First-principles data

Calculations on Te substituting for I in BiSeI (space group Pnma) (1 in 8) with r2SCAN meta-GGA yield a net spin moment of the cell of 0.998 μB and a largest spin moment on one atom of 0.444 μB.
With r2SCAN meta-GGA, we obtain for neutral V_Sr (site 2 of 2) in MnSr3N3 (space group #63) (28-atom cell) a net spin moment of the cell of 0.001 μB and a largest spin moment on one atom of 1.431 μB.